{"formula": "Au2IrWSe6", "sg": "Pm", "xc": "r²SCAN+rVV10", "crystal density [g/cc]": 8.92, "energy relative to the most stable decomposition products [meV atom⁻¹]": 117, "E_coh [eV atom⁻¹]": 4.22, "density of states at the Fermi level [per eV per atom]": 0.24}
{"formula": "ScTcO4", "sg": "I41md", "xc": "r2SCAN", "crystal density [g/cc]": 5.01, "energy relative to the most stable decomposition products [meV atom⁻¹]": 26, "E_coh [eV atom⁻¹]": 6.10}